## β-Si3N4 (P63/m), P on Si's site, charge +1, no free-carrier scattering, 1e20 defects/cm³, averaged over directions
r2SCAN + T-matrix and Boltzmann transport results
remark: this method missed its lab check on dopants that give free carriers; the defect's scattering is probably a little low; this method makes the pure crystal's conductivity far too high
extra thermal resistivity at room temperature: 0.43 m K/kW